Task: estimate the TASK on r2SCAN+rVV10 geometries result for a ferroelectric Pca2_1 HfO₂(111) film sandwiched between Ru(0001) electrodes under short-circuit conditions (6 cation planes thick, hcp Ru strained to fit the film, abrupt single-domain model, polarization counted from cubic fluorite, with 1 O removed for each outermost cation at its top interface, polarized away from the top interface) (remark: not checked against measurements).
Answer: shift of the top interface's electron barrier from the stoichiometric interface's -0.31 eV

Q: What does RPBE on r2SCAN+rVV10 geometries give for a shorted MIM capacitor with a wurtzite Al₀.₆₇Sc₀.₃₃N(0001) dielectric and Pt(111) electrodes (8 cation planes thick, ordered alloy with zigzag chains of the rarer cation, fcc Pt strained to fit the film, single domain, with 1/3 O added for each outermost cation at its top interface, polarized away from the top interface) (remark: not checked against measurements; an interface reacted)?
A: The shift of the top interface's electron barrier from the stoichiometric interface's is -0.31 eV.

Q: What does LDA on r2SCAN+rVV10 geometries give for a ferroelectric Pca2_1 Hf₀.₅Zr₀.₅O₂(001) film sandwiched between W(110) electrodes under short-circuit conditions (8 cation planes thick, ordered alloy, bcc W strained to fit the film, single domain, polarization counted from cubic fluorite, with Ga in place of all the outermost cations and 1/2 O removed for each outermost cation at its top interface, polarized away from the top interface) (remark: not checked against measurements; an interface reacted)?
A: The shift of the top interface's electron barrier from the stoichiometric interface's is 1.25 eV.

Q: What does TASK on r2SCAN+rVV10 geometries give for a shorted MIM capacitor with a wurtzite Al₀.₆₇Sc₀.₃₃N(0001) dielectric and W(110) electrodes (8 cation planes thick, ordered alloy with zigzag chains of the rarer cation, bcc W strained to fit the film, abrupt single-domain model, with 2/3 N added for each outermost cation at its top interface, polarized away from the top interface) (remark: not checked against measurements; an electrode reconstructed)?
A: The shift of the top interface's electron barrier from the stoichiometric interface's is 1.05 eV.

Q: What does LDA on r2SCAN+rVV10 geometries give for a shorted parallel-plate capacitor made of (0001)-oriented WZ Al₀.₆₇Sc₀.₃₃N and (111)-oriented, titanium-terminated TiN electrodes (8 cation planes thick, ordered alloy with zigzag chains of the rarer cation, rock-salt TiN strained to fit the film, abrupt single-domain model, with 1 N removed and 1 O added for each outermost cation at its top interface, polarized away from the top interface) (remark: not checked against measurements; the electrode is strained by up to 5.6%)?
A: The shift of the top interface's electron barrier from the stoichiometric interface's is 0.26 eV.

Task: estimate the RPBE on r2SCAN+rVV10 geometries result for a polar o-phase (Pca21) Hf₀.₅Zr₀.₅O₂ (001) layer between two grounded Si-terminated CoSi₂ (001) contacts (8 cation planes thick, ordered alloy, fluorite-type CoSi2 strained to fit the film, abrupt single-domain model, polarization counted from cubic fluorite, with 1 O added for each outermost cation at its top interface, polarized toward the top interface) (remark: not checked against measurements; the electrode is strained by up to 5.1%; an electrode reconstructed).
Answer: shift of the top interface's electron barrier from the stoichiometric interface's -0.33 eV

Q: What does TASK on r2SCAN+rVV10 geometries give for a shorted capacitor of wurtzite AlN (0001) between Pt(111) electrodes (8 cation planes thick, fcc Pt strained to fit the film, single domain, with 1/3 F added for each outermost cation at its top interface, polarized toward the top interface) (remark: not checked against measurements; an electrode reconstructed; an electrode reconstructed in the reference capacitor)?
A: The shift of the top interface's electron barrier from the stoichiometric interface's is -0.69 eV.

Task: estimate the PBEsol on r2SCAN+rVV10 geometries result for a shorted capacitor of polar (Pca21) Hf0.5Zr0.5O2 (001) between Mo(110) electrodes (8 cation planes thick, ordered alloy, bcc Mo strained to fit the film, abrupt single-domain model, polarization counted from cubic fluorite, with Sc in place of all the outermost cations and 1/2 O removed for each outermost cation at its top interface, polarized toward the top interface) (remark: not checked against measurements; the film became distorted at an interface).
Answer: shift of the top interface's electron barrier from the stoichiometric interface's -0.61 eV